{"compound": "Hf3SnSe8", "space_group": "P2/m", "system": "sheet, 1 layer", "method": "r2SCAN+rVV10", "calculated E_g [eV]": 0.26}